Q: What does AM05 give for Pd$_{3}$Pt$_{2}$ in I4/mmm, no. 139?
A: The theoretical VBM–CBM gap is 0.0 eV.

Q: What does HSE give for Ba$_{3}$Ga$_{3}$O$_{14}$SbSi$_{2}$ in P321, no. 150?
A: The mean atomic volume is 14 Å3/atom.